clean RuAl(110), surface Ru atom (bonded to H, 6 Al and 4 Ru, and to C of the adsorbate; 0.1 Å above the adsorbate-free surface's top heavy atom) beside reacted HCOOH (split into CHO2 (on Al and Ru) and H (on Ru)), coverage 1.00 per nm² by PBEsol ΔSCF on r²SCAN+rVV10 geometries (remark: its lab check passed, but had no case like this; other products may be lower) -> ΔBE(Ru 3d5/2) vs. the substrate peak 0.44 eV